Computed values

With DFT-HSE06, we obtain for the (100) surface of Rb2HOCl (P21/m) (12.5 Å film) a surface formation energy of 0.17 J/m².